* hydroxylated (101) face of α-cristobalite SiO₂ with 4.9 OH nm⁻² present as single silanols, band of the Si-H stretch of SiH bonded to two N and O (one mode per cell) at the reacting site after the step O-SiMe3* + SiH(NMe2)3 → O-SiH(NMe2)2* + SiMe3(NMe2) (earlier: SiMe3(NMe2) binds at O-H and loses NMe2 as HNMe2), slab model with a cell area of 1.6 nm²: r2SCAN+rVV10 (remark: the product may have lower forms) average length of the bonds undergoing the stretching vibration 1.477 angstrom, Cartesian IFC between the bonded atoms in the bond direction 16.8 eV/Å²